Computed values

[GGA-PBE] InGa3N4 [Amm2], lead replacing gallium (site 1 of 2), -0.5% biaxial strain in the (010) plane (cubic {110}), 8.33% Pb substitution: lattice parameter a = 3.285 Å, lattice parameter b = 6.756 Å, c = 9.334 Å, avg. dopant–NN distance (4 neighbors) = 2.268 Å, relative variation of the volume per atom = 1.740 %
[rev-vdW-DF2] SnGeSe2 [Pmc21], -0.5% biaxial strain in the (001) plane, indexed on the ordered cell: lattice parameter a = 4.012 Å, lattice parameter b = 4.423 Å, c = 11.36 Å